Calculated properties

CoCuGaNi (F-43m) / r²SCAN / imaginary part of the interband dielectric function at 3 eV: 7.6 / imaginary part of the interband dielectric function at 5 eV: 7.5
C3Ti2Zr (P-3m1) / r²SCAN / imaginary part of the interband dielectric function at 3 eV: 15 / imaginary part of the interband dielectric function at 5 eV: 11
La2Ni3P4Pt (P-4m2) / r²SCAN / imaginary part of the interband dielectric function at 3 eV: 12 / imaginary part of the interband dielectric function at 5 eV: 11
Cr3N2 (R-3c) / r²SCAN / imaginary part of the interband dielectric function at 3 eV: 13 / imaginary part of the interband dielectric function at 5 eV: 7.3